Calculated properties

1. O at the asymmetric 33.6° grain boundary (-2 -13 5)/(-3 -3 2) (Σ33) in bcc Mo, lowest-energy solute arrangement identified, 1.43 per nm²: r²SCAN (remark: not checked against measurements) average E_seg per solute atom with respect to the preferred site in bulk Mo, negative if bound -2.64 eV